Simulation summary

r2SCAN predicts that LuRh4B4 (#137) has a single-crystal elastic constant C11 of 441 GPa, a single-crystal elastic constant C12 of 144 GPa, a single-crystal elastic constant C13 of 160 GPa, a single-crystal elastic constant C33 of 430 GPa, a single-crystal elastic constant C44 of 72.8 GPa and a single-crystal elastic constant C66 of 91.6 GPa. r2SCAN predicts that Y2NiB10 (Pbam) has a R(450 nm) of 35 %, a R(550 nm) of 40 %, a R(633 nm) of 42 % and a R(650 nm) of 42 %. r2SCAN + spin-orbit coupling gives Rb2SrCaBr6 (P21/c) a SOC-induced valence-band spin splitting of 0.00 meV, a valence-band linear Rashba/Dresselhaus spin-splitting coefficient of 0.00 eV Å, a conduction-electron spin splitting of 0.00 meV and a conduction band spin splitting parameter α_c of 0.00 eV Å. r2SCAN gives PrPdSi (#14) a resistivity–mean free path product along the worst axis of 78.8 ×10⁻¹⁶ Ω m². r2SCAN+U+rVV10 gives CsKFe2Cl8 (C2/m) an electron effective mass of 49.00 m₀. r2SCAN gives SrCa4Zn (#123) a shortest Ca–Zn bond length of 3.22 Å, a NN Ca–Ca separation of 3.46 Å and a NN Sr–Sr separation of 3.84 Å. r2SCAN predicts that Ag2BiSbS4 (#74) has a Sb quadrupolar coupling constant C_Q (absolute value) of 16.5 MHz and a highest ν_NQR(Sb) of 4.87 MHz. r2SCAN predicts that Y2Ni3CuAs4 (#115) has an average net Bader charge per Y atom of 1.77 e, an average net Bader charge per Ni atom of -0.23 e, an average net Bader charge per Cu atom of 0.02 e and an average net Bader charge per As atom of -0.72 e. r2SCAN gives D024 HfPt3 a number of electrons in occupied 5d states per Hf atom of 2.9, a mean energy of the filled hafnium 5d states measured from the Fermi level of -4.04 eV, a number of electrons in occupied 5d states per Pt atom of 9.0 and a mean energy of the filled platinum 5d states measured from the Fermi level of -3.86 eV. r2SCAN+rVV10 gives AuSiTe (C2/m) an electric field gradient V_zz at Si of -4.53 ×10²¹ V/m², an EFG asymmetry (Si) of 0.13, an electric field gradient V_zz at Te of -28.0 ×10²¹ V/m² and an EFG asymmetry (Te) of 0.47. r2SCAN gives BaSrCa2Pd (#123) a Ba 5d PDOS at E_F (states/eV/Ba atom) of 0.79, a Sr 4d PDOS at E_F (states/eV/Sr atom) of 0.83, a Ca 3d PDOS at E_F (states/eV/Ca atom) of 0.36 and a Pd 4d PDOS at E_F (states/eV/Pd atom) of 0.047. r2SCAN+rVV10 gives Cs2BrF (#129) a number of electrons in occupied 5p states per Cs atom of 5.9, a DOS-weighted average of E − E_VBM over occupied Cs 5p states of -6.03 eV, a number of electrons in occupied 4p states per Br atom of 5.8, a DOS-weighted average of E − E_VBM over occupied Br 4p states of -0.16 eV, a number of electrons in occupied 2p states per F atom of 5.9 and a DOS-weighted average of E − E_VBM over occupied F 2p states of -0.93 eV.